{"compound": "hexagonal WN(10-12) on top of cubic AlAs(100)", "method": "r2SCAN+rVV10 with HSE06 band edges", "remark": "this method failed a lab check: a barrier's change between two metals on one substrate", "n-type Schottky barrier height [eV]": 1.11, "p-type Schottky barrier height [eV]": 0.87}
{"compound": "Pt(111) coating on SrO(001)", "method": "r2SCAN+rVV10 with HSE06 band edges", "n-type Schottky barrier height [eV]": 3.19}
{"compound": "Mg contact on AlGaAs₂(110)", "method": "r2SCAN with HSE06 band edges", "remark": "this method failed a lab check: a barrier's change between two contacts on one III–V crystal; this method failed a lab check: a barrier's change between two nitrides or other such compounds on Si or Ge", "n-type Schottky barrier height [eV]": 0.75, "p-type Schottky barrier height [eV]": 0.99}
{"compound": "film of Y₀.₆Zn₀.₄O₁.₃ on InAs", "method": "r2SCAN with hybrid band edges", "remark": "a learned potential made the glass; this method failed its lab check", "conduction band offset (barrier for electrons) [eV]": 2.36, "valence band offset (barrier for holes) [eV]": 2.172}
{"compound": "RhSn contact on Ge(110)", "method": "r2SCAN with HSE06 band edges", "remark": "this method failed its lab check", "n-type Schottky barrier height [eV]": 0.65, "p-type Schottky barrier height [eV]": 0.00}
{"compound": "TiNi₃ contact on AlN(0001)", "method": "r2SCAN with HSE06 band edges", "remark": "this method failed its lab check", "n-type Schottky barrier height [eV]": 3.10, "p-type Schottky barrier height [eV]": 2.51}
{"compound": "α-In₂Se₃ monolayer (octahedral In down)/Os(0001)", "method": "r2SCAN+rVV10 with HSE06 band edges", "remark": "the sheet didn't stay whole; this method failed a lab check: a barrier's change between two contacts, against spectra", "n-type Schottky barrier height [eV]": -0.17, "p-type Schottky barrier height [eV]": 1.708}
{"compound": "C49 ZrSi₂(021) on top of cubic Mg₂Sn(111)", "method": "r2SCAN+rVV10 with HSE06 band edges", "remark": "this method failed a lab check: a barrier's change between two metals on one substrate", "n-type Schottky barrier height [eV]": -0.02, "p-type Schottky barrier height [eV]": 0.06}
{"compound": "hexagonal MoN(11-20) on top of rhombohedral La₄Ti₃O₁₂(0001)", "method": "r2SCAN+rVV10 with HSE06 band edges", "remark": "this method failed a lab check: a barrier's change between two metals on one substrate", "n-type Schottky barrier height [eV]": 0.51, "p-type Schottky barrier height [eV]": 3.98}
{"compound": "CuAu(101) coating on Hf-terminated SrHfO₃(010)", "method": "r2SCAN+rVV10 with HSE06 band edges", "n-type Schottky barrier height [eV]": 2.93}
{"compound": "Hf₂Au contact on AlAs(001)", "method": "r2SCAN with HSE06 band edges", "remark": "this method failed its lab check", "n-type Schottky barrier height [eV]": 0.73, "p-type Schottky barrier height [eV]": 1.26}
{"compound": "cubic YPd₃(100) on top of hexagonal PrBr₃(10-11)", "method": "r2SCAN+rVV10 with HSE06 band edges", "remark": "this method failed a lab check: a barrier's change between two metals on one substrate; 4f levels left out", "n-type Schottky barrier height [eV]": 1.63, "p-type Schottky barrier height [eV]": 2.68}
{"compound": "CoSi₂ contact on O-terminated diamond(111)", "method": "r2SCAN with HSE06 band edges", "remark": "this method failed its lab check", "n-type Schottky barrier height [eV]": 2.55, "p-type Schottky barrier height [eV]": 2.75}
{"compound": "L12 NbRh₃(111) on top of monoclinic ZrO₂(110)", "method": "r2SCAN+rVV10 with HSE06 band edges", "remark": "this method failed a lab check: a barrier's change between two metals on one substrate", "n-type Schottky barrier height [eV]": 1.72, "p-type Schottky barrier height [eV]": 3.49}
{"compound": "Mo(110) on ZrO2(101) (tetragonal zirconia structure)", "method": "r2SCAN+rVV10 with HSE06 band edges", "n-type Schottky barrier height [eV]": 1.55}
{"compound": "Im-3m Nb(110) on Cmce P(010)", "method": "r2SCAN+rVV10 with HSE06 band edges", "remark": "this method failed a lab check: a barrier's change between two metals on one substrate", "n-type Schottky barrier height [eV]": -0.06, "p-type Schottky barrier height [eV]": 0.45}